Calculated properties

V₅Pb intermetallic in Cmmm | LDA | near-Fermi-level density of states (DOS, window half-width ≈ 0.2 eV): 0.929 states/eV per atom
ordered Mg₀.₅Zn₀.₅Pd in Cmmm | TM | near-Fermi-level density of states (DOS, window half-width ≈ 0.2 eV): 0.272 states/eV per atom | ⟨v_F⟩: 8.517 10⁵ m/s
gallium aluminum phosphide (GaAl₂P₃) in Immm, on the lattice of GaAl2As3 | rSCAN | near-Fermi-level density of states (DOS, window half-width ≈ 0.2 eV): 0.476 states/eV per atom
TaVGa2 in Amm2, -0.8% biaxial strain in the (001) plane | rev-vdW-DF2 | near-Fermi-level density of states (DOS, window half-width ≈ 0.2 eV): 0.351 states/eV per atom | ⟨v_F⟩: 3.560 10⁵ m/s
Y₂ScAg₃ intermetallic in P4/mmm, on the lattice of Y2ScCu3 | BEEF-vdW | near-Fermi-level density of states (DOS, window half-width ≈ 0.2 eV): 0.755 states/eV per atom
TiPt₂In intermetallic in Fm3̄m | LDA | near-Fermi-level density of states (DOS, window half-width ≈ 0.2 eV): 0.793 states/eV per atom | ⟨v_F⟩: 3.862 10⁵ m/s | C11: 189.5 GPa | C12: 213.1 GPa | C44: 53.25 GPa
yttrium aluminum silicide (YAlSi) in Cmcm | r2SCAN+D3(BJ) | near-Fermi-level density of states (DOS, window half-width ≈ 0.2 eV): 0.260 states/eV per atom
Zr2Nb2CN3 in Cmmm | optB88-vdW | near-Fermi-level density of states (DOS, window half-width ≈ 0.2 eV): 0.346 states/eV per atom
LaYSbC₂ in I4mm, on the lattice of LaYSbO2 | GGA-PBEsol | near-Fermi-level density of states (DOS, window half-width ≈ 0.2 eV): 0.888 states/eV per atom | Drude ħω_p (rms average over x, y and z): 4.075 eV | intraband plasma energy for polarisation parallel to the basal plane: 4.371 eV | ħω_p,c: 3.410 eV | directionally averaged resistivity–mean free path product: 11.47 10⁻¹⁶ Ω m² | in-plane ρ_0 × λ (⊥ c): 10.08 10⁻¹⁶ Ω m²
hcp Fe in P63/mmc, -1.5% biaxial strain in the (11-20) plane | LDA | near-Fermi-level density of states (DOS, window half-width ≈ 0.2 eV): 1.091 states/eV per atom | ⟨v_F⟩: 4.044 10⁵ m/s | elastic strain energy: 10.22 meV atom⁻¹ | half-trace of the in-plane stress tensor (compression negative): -11.63 GPa
Nb2Tl in I4/mmm | optB88-vdW | near-Fermi-level density of states (DOS, window half-width ≈ 0.2 eV): 0.838 states/eV per atom | ⟨v_F⟩: 3.438 10⁵ m/s
hafnium cobalt germanide (HfCoGe₂) in P4/nmm | HSE (remark: doubtful: the k-mesh, or the interpolation on it, may be too coarse) | near-Fermi-level density of states (DOS, window half-width ≈ 0.2 eV): 0.292 states/eV per atom
YNi₂Al intermetallic in P6₃/mmc, on the lattice of ScNi2Al | rev-vdW-DF2 | near-Fermi-level density of states (DOS, window half-width ≈ 0.2 eV): 0.556 states/eV per atom
BaAgInGa₂ intermetallic in Imm2 | r²SCAN | near-Fermi-level density of states (DOS, window half-width ≈ 0.2 eV): 0.368 states/eV per atom | Drude ħω_p (rms average over x, y and z): 5.351 eV | directionally averaged resistivity–mean free path product: 14.85 10⁻¹⁶ Ω m²
ordered CuS₀.₅Te₀.₅ in R3m | vdW-DF-C09 | near-Fermi-level density of states (DOS, window half-width ≈ 0.2 eV): 0.724 states/eV per atom
dysprosium iridium silicide (DyIrSi₃) in I4mm, -2% uniaxial strain along [100] | MVS (remark: doubtful: the cells may be in different spin or electronic states, so their differences needn't come from the stated change) | near-Fermi-level density of states (DOS, window half-width ≈ 0.2 eV): 0.740 states/eV per atom | spin polarization around the Fermi energy: -71.10 % | largest atomic spin magnetic moment: 4.873 μ_B; vs lab value: unstrained DyIrSi3 (I4mm): ordered moment = 8.7 μB (for Dy, average moment, incommensurate modulated structure, 161Dy Mossbauer)
Ta₂GeC in P6₃/mmc | revTPSS | near-Fermi-level density of states (DOS, window half-width ≈ 0.2 eV): 0.310 states/eV per atom
Mo₅Cu intermetallic in P4/mmm | HSE12s | near-Fermi-level density of states (DOS, window half-width ≈ 0.2 eV): 0.608 states/eV per atom
Ni₂Co₃Pd intermetallic in P6̄m2, -1% biaxial strain in the (11-20) plane | r²SCAN | near-Fermi-level density of states (DOS, window half-width ≈ 0.2 eV): 0.923 states/eV per atom | spin polarization around the Fermi energy: -69.99 % | largest atomic spin magnetic moment: 2.033 μ_B | elastic strain energy: 2.213 meV atom⁻¹ | half-trace of the in-plane stress tensor (compression negative): -3.162 GPa
RuCuNiAl₃ intermetallic in P3m1 | HSE12s | near-Fermi-level density of states (DOS, window half-width ≈ 0.2 eV): 0.404 states/eV per atom
ScCo3B2 in P6/mmm | revTPSS | near-Fermi-level density of states (DOS, window half-width ≈ 0.2 eV): 0.545 states/eV per atom
CaPdAg₄ intermetallic in F4̄3m, +0.5% biaxial strain in the (111) plane | SCAN | near-Fermi-level density of states (DOS, window half-width ≈ 0.2 eV): 0.262 states/eV per atom
gold copper tin antimonide (Au₂Cu₂SnSb) in R3m | SG4 | near-Fermi-level density of states (DOS, window half-width ≈ 0.2 eV): 0.343 states/eV per atom
TiMoSi₂C₄ in P3m1, at 4 GPa | r²SCAN | near-Fermi-level density of states (DOS, window half-width ≈ 0.2 eV): 0.222 states/eV per atom